ordered Ba₀.₅Sr₀.₂₅Ca₀.₂₅ (Pmmm) by LDA → lowest optical phonon at the zone centre (negative if imaginary) 45.88 cm⁻¹
K₄ZnSb₂ (R3̄m) by PBEsol → bulk modulus 14 GPa
PdSn₄ (Ccce) by r2SCAN → lowest optical phonon at the zone centre (negative if imaginary) 41.50 cm⁻¹
Ba2MgH6 (P-3m1), on the lattice of Sr2MgH6 by r2SCAN → calculated band gap 3.42 eV
Ta₃Tl (P4/mmm), at p = 4.5 GPa by PET-OMat-S (machine-learned potential) → lowest optical phonon at the zone centre (negative if imaginary) 112.8 cm⁻¹
BaWAs₃ (C2/m), at p = 3 GPa by r2SCAN → lattice constant a 16.94 Å, lattice constant b 4.541 Å, lattice constant c 7.180 Å, density 6.651 g/cm³, mean distance to the nearest neighbour 2.572 Å, shortest distance from As to its first shell of neighbours 2.369 Å
Ca₂FeO₃ (P3̄m1) by PBEsol0 → largest spin moment on one atom 3.638 μB
In₃AlP₃Sb (R3m) by PBEsol (remark: without LO-TO splitting) → highest zone-center phonon 344 cm⁻¹
CuAlI₄ (I4̄) by HSE06 → elastic constant C33 15.54 GPa, elastic constant C44 8.07 GPa, Poisson's ratio (Hill average) 0.172, longitudinal speed of sound in a polycrystal 1.772 km/s, transverse speed of sound in a polycrystal 1.115 km/s, elastic Debye temperature 106.5 K
Ba2N2Br (C2/c) by HSE06 → formation energy -1.16 eV per atom
BaPd₂P₄ (I4/mmm) by r2SCAN-L → formation energy -0.69 eV per atom
In₂GaAlN₄ (P4̄2m) by PBEsol on HSE06 bands + SOC → electron mobility at 300 K (mean over directions) 1499 cm²/(V s), electron mobility at 300 K (in the basal plane) 1537 cm²/(V s), electron mobility at 300 K (along c) 1424 cm²/(V s), electron mobility at 300 K (in the strained plane, on average) 1537 cm²/(V s), electron mobility at 300 K (normal to the strained plane) 1424 cm²/(V s), hole mobility at 300 K (mean over directions) 64.21 cm²/(V s)